amorphous Al2O3 with 7.2 F per nm², surface Al atom (bonded to 4 O and 2 F; 2.7 Å below the surface's top heavy atom); r2SCAN ΔSCF on r2SCAN+rVV10 geometries (remark: its lab check passed, but had no case like this; one small patch, and a learned potential made the glass; the surface is metastable, as it has a lower form); Al 2p3/2 BE shift from the substrate signal 0.79 eV; Al 2p3/2 BE shift from the substrate line (initial-state part only) 0.60 eV; ΔBE_final(Al 2p3/2) vs. substrate peak 0.19 eV